Computed values

triclinic BiClI5In2K (P1) was studied in r2SCAN+SOC (remark: doubtful: it includes the strain energy of another functional's geometry), where its formation energy equals -0.9 eV/atom.

Within r²SCAN, Pd3RhCo6 (Amm2) (remark: doubtful: it includes the strain energy of another functional's geometry) is found to have a formation energy of 0.0 eV/atom.